Simulation summary

Y2PdIn8 in P4/mmm, Ag_In defect (site 1 of 3), 1 out of 24
functional: SG4
remark: doubtful: it includes the strain energy of another functional's geometry
substitution energy: 0.19 eV

Ta2W3TiC6 in P4mm, Ge_C defect (next to 4 Ta and 2 W), 1 out of 24
functional: BEEF-vdW
remark: doubtful: it includes the strain energy of another functional's geometry
substitution energy: 4.47 eV

AgZn2MnS4 in I-42m, In_Zn defect, 1 out of 8
functional: MACE-MPA-0 (machine-learned potential)
substitution energy: -0.15 eV

VW4CN4 in P3m1, F_N defect (site 4 of 4), 1 out of 16
functional: HSE06
remark: doubtful: it includes the strain energy of another functional's geometry
substitution energy: 1.29 eV

Nb2AlC MAX phase in P63/mmc, Au substituting for Al, 1 in 8
functional: rev-vdW-DF2
remark: doubtful: it includes the strain energy of another functional's geometry
substitution energy: 0.61 eV

δ-molybdenum mononitride in P63mc, La_Mo defect (site 1 of 2), 1 out of 16
functional: HSE06
substitution energy: 2.50 eV

PtPdNi2Si2 in P4mm, Al_Ni defect, 1 out of 8
functional: PBEsol
substitution energy: 1.91 eV

CaAl2Te4 in Cccm, Si_Al defect, 1 out of 12
functional: PET-MAD-S 1.6 (machine-learned potential)
substitution energy: 1.59 eV

Mg6Rh2Pt in P-3m1, Cu_Rh defect, 1 out of 8
functional: MS-PBEl
remark: doubtful: it includes the strain energy of another functional's geometry
substitution energy: 1.16 eV

V3AsN in Cmcm, P_N defect, 1 out of 6
functional: r2SCAN
substitution energy: 2.80 eV

GaAl3B2P6 in C2, As substituting for P (next to 2 Al and 2 B), 1 in 18
functional: SevenNet-l3i5 (machine-learned potential)
substitution energy: 0.47 eV

molybdenite (molybdenum disulfide) in P63/mmc, Pd_Mo defect, 1 out of 18
functional: HSE06+D3(BJ)
remark: doubtful: it includes the strain energy of another functional's geometry
substitution energy: 5.64 eV

elpasolite-type K2LiFeF6 in Fm-3m, Cl substituting for F, 1 in 24
functional: HSE06
substitution energy: 2.63 eV

InGa5PSb5 in P3m1, Si_Ga defect (site 1 of 5), 1 out of 20
functional: PBEsol
substitution energy: 1.00 eV

Rh7Al in Fm-3m, Pd substituting for Rh (next to 2 Al and 10 Rh), 1 in 28
functional: PBEsol
substitution energy: 0.13 eV

RbNa2Au3Bi2 in R-3m, Sr_Rb defect, 1 out of 4
functional: HSE06
remark: doubtful: it includes the strain energy of another functional's geometry
substitution energy: -0.39 eV

Mg6Ga5N in R-3c, Al_Ga defect (10-fold site), 1 out of 10
functional: PET-OMat-S (machine-learned potential)
substitution energy: 0.29 eV

Hf2Al2Si2C5 in R3m, Pb_Al defect (3-fold site), 1 out of 8
functional: PET-OMat-S (machine-learned potential)
substitution energy: 5.73 eV

SrMgAlSn2 in I-4m2, Bi_Sn defect, 1 out of 10
functional: rev-vdW-DF2
remark: doubtful: it includes the strain energy of another functional's geometry
substitution energy: -0.03 eV

Mo3SnS6Se2 in P3m1, Ge substituting for Sn, 1 in 4
functional: HSE06
remark: doubtful: it includes the strain energy of another functional's geometry
substitution energy: -0.10 eV

CdAl4As4S in R3m, Zn_Al defect (site 3 of 4), 1 out of 16
functional: r2SCAN
substitution energy: 1.53 eV

SrRu2GeP in I4mm, Co_Ru defect, 1 out of 10
functional: PBEsol
substitution energy: 0.15 eV

hcp Al in P63/mmc, Co substituting for Al, 1 in 36
functional: optB88-vdW
remark: doubtful: it includes the strain energy of another functional's geometry
substitution energy: -0.45 eV

Ga2Se2Te in I41md, Cl substituting for Te, 1 in 8
functional: r2SCAN
substitution energy: 0.31 eV

C15 NbCr2 in Fd-3m, Cu_Nb defect, 1 out of 8
functional: vdW-DF-cx
remark: doubtful: it includes the strain energy of another functional's geometry
substitution energy: 1.09 eV

IrGe2 in Fm-3m, Si substituting for Ge, 1 in 16
functional: rev-vdW-DF2
remark: doubtful: it includes the strain energy of another functional's geometry
substitution energy: -0.27 eV

Co7Al in Fm-3m, Ga_Co defect (next to 12 Co), 1 out of 28
functional: HSE06
remark: doubtful: it includes the strain energy of another functional's geometry
substitution energy: -0.90 eV

Mg3Cd3S4Te2 in P3m1, Br_Te defect (next to 3 Cd and 1 Mg), 1 out of 8
functional: r2SCAN
remark: doubtful
substitution energy: 0.06 eV

AgCuZnGeTe4 in I-4, Cd_Zn defect, 1 out of 5
functional: r2SCAN
substitution energy: -0.07 eV

Ga6NP3As2 in Pm, Si substituting for Ga (site 5 of 6), 1 in 12
functional: HSE06
remark: doubtful: it includes the strain energy of another functional's geometry
substitution energy: 0.64 eV

CuNiP in F-43m, Au substituting for Ni, 1 in 8
functional: optB88-vdW
remark: doubtful: it includes the strain energy of another functional's geometry
substitution energy: 1.53 eV

Pt8Al2Si in P-1, Ag_Pt defect (10-fold site), 1 out of 24
functional: HSE06
substitution energy: 0.50 eV